RPBE//rev-vdW-DF2 predicts that the SiHCl3* → SiCl3* + H* step on the Ni-terminated δ-Ni2Si(100) slab (axes b < a < c) (remark: it probably has a faster way to split) has a barrier height from the adsorbed reactant to the transition state of 0.06 eV and a transition-state energy referenced to the vapor-phase reactant of -0.56 eV.
r2SCAN meta-GGA gives an In atom (with a share of the trapped electrons; neighbours O at 2.16, 2.19, 2.29 and 2.33 Å; nearest metal Ga at 2.70 Å; 4.15 Å from the defect) at interstitial H (charge -1; as a hydroxyl; nearest metals In at 2.4 Å, In at 2.5 Å, Zn at 2.6 Å, Zn at 2.8 Å and Ga at 3.1 Å) in low-density amorphous InGaZnO4 (5.24 g/cm³) (remark: such values missed their lab check, which had only other elements; a learned potential made the glass; metals trap two of the electrons, and in HSE06 such forms are almost never as stable as charge +1; includes a lasting rearrangement of the glass) a quadrupole coupling constant C_Q of ¹¹⁵In of -290 MHz and an asymmetry parameter η of the electric field gradient tensor of 0.38.